Simulation summary

Calculations on the first transition state in the aqueous cleavage of the In-As bond of In(OH)2(H2O)-AsH2 (a cluster model of InAs) by acid hydrolysis with H3O⁺ (no further explicit waters, etchant at 1 mol/L, hydrolysis; at this point: 2 H transfers) with B3LYP-D4/C-PCM yield a In-As distance (bond to the leaving group) of 2.576 Å and a magnitude of the imaginary frequency of 1126 cm-1.
With B3LYP-D4/C-PCM, we obtain for the second saddle point along the reaction coordinate for In–As cleavage by OH⁻ in water (InAs modeled as an In(OH)₂(H₂O)-AsH₂ cluster) (1 further explicit water, etchant at 1 mol/L, hydrolysis; at this point: H transfer) a In-As distance (bond to the leaving group) of 4.425 Å and a magnitude of the imaginary frequency of 1244 cm-1.